Calculated properties

KBe4As3 (space group P4/mmm)
functional: HSE
calculated widest band gap in the vicinity of the Fermi level: 1.046 eV
calculated electronic gap between occupied and empty levels: 1.046 eV

Y2Cu3Si (space group Fmmm), neutral Y vacancy (next to 8 Cu and 4 Si), 36-atom cell, from the pure elements
functional: GGA-PBEsol
energy of formation: 3.9 eV

YSc3In2N6 (space group C2)
functional: DD-RSH-CAM
calculated widest band gap in the vicinity of the Fermi level: 2.875 eV
calculated electronic gap between occupied and empty levels: 2.875 eV

Nb6NiCu (space group I4/mmm), (100) surface, 6.9 Å film
functional: r²SCAN
workfunction: 4.4 eV

SrPO3F (space group P21/c, monoclinic)
functional: r2SCAN+D3(BJ)-ATM
volume per atom: 13 Å^3/atom

TiV2Mn (space group Immm)
functional: r²SCAN
B_0: 191 GPa

SrHfO3 (space group Cmcm), Na substituting for Sr (4-fold site), 12.5% Na
functional: HSE
calculated widest band gap in the vicinity of the Fermi level: 5.513 eV
calculated electronic gap between occupied and empty levels: 0.000 eV
lab value: undoped SrHfO3 (cubic perovskite, Pm-3m): band gap 6.1 eV

CsSnSb (space group P3m1), Bi substituting for Sb, 1 in 9
functional: GGA-PBEsol
substitutional energy: 0.2 eV

Ti3WIr2 intermetallic (space group P4/mmm, tetragonal)
functional: r2SCAN+rVV10
calculated VBM–CBM gap: 0.0 eV

niobium iron arsenide Nb6FeAs2 (space group P31m, trigonal)
functional: GGA-PBEsol
density of states within about 0.4 eV of the Fermi energy: 0.706 states/eV per atom

LaBiO2Se (space group P21/m, monoclinic)
functional: GGA-PBEsol
volume per atom: 21 Å^3/atom

VSi2O6 (space group C2/c), (001) surface, 7.5 Å film
functional: r²SCAN
average distance from each atom to its closest neighbor: 1.638 Å
film thickness t from the outermost nuclear positions: 7.896 Å
closest atom–atom distance: 1.566 Å

strontium gold phosphide SrAuP (space group I41md, tetragonal), (100) face, film thickness 8.5 Å
functional: rev-vdW-DF2
remark: doubtful
workfunction: 3.3 eV

magnesium cadmium zinc sulfide MgCd2Zn4S7 (space group Cm, monoclinic), neutral point defect V_S (site 3 of 7), vs. pure elements, 28 atoms/cell
functional: HSE
energy of formation: 3.1 eV

Ti2CuAl2 intermetallic (space group Fmm2, orthorhombic)
functional: GGA-PBEsol
lattice parameter along the a axis: 4.004 Å
lattice parameter b: 4.005 Å
c: 18.39 Å
crystallographic density D_x: 4.801 g/cc
average distance from each atom to its closest neighbor: 2.663 Å
avg. distance from Al to its 12 NNs: 2.764 Å

PtAg2Cu3 (space group Pmmm), Li substituting for Ag, 1 in 12
functional: HSE
substitutional energy: -0.9 eV